Calculated properties

A C-on-O substitution next to an O-site vacancy in baddeleyite (ZrO2) (charge -1, spin 1/2, on the O site with 4 Zr at a mean 2.21 Å and the O site with 3 Zr at a mean 2.09 Å, about C1 symmetry, nucleus: Zr with 6 O at 2.04 to 2.28 Å, with the most spin) was studied in PBEsol on HSE06 geometries (remark: hardly checked against measurements for such a metal; much of the isotropic part may be the PAW potential's error; the isotropic part is numerically unsure by about 3 MHz; the orbital term is left out, and may be large; the isotropic part lacks core polarization), where its a_iso(⁹¹Zr) equals -95.0 MHz.

An O atom (bonded to 3 Zn; 2.86 Å from the defect) at an O vacancy holding one H (charge +1; as H on metal; the missing O was bonded to 4 Zn; nearest metals Zn at 1.7 Å, Zn at 2.1 Å, Zn at 2.8 Å, Zn at 3.2 Å and Zn at 3.6 Å) in amorphous oxide of Ga and Zn in the atomic ratio 1:5 was studied in HSE06 on r²SCAN geometries (remark: such values missed their lab check; a learned potential made the glass; includes a lasting rearrangement of the glass), where its nuclear quadrupole coupling constant C_Q of ¹⁷O equals 4.99 MHz.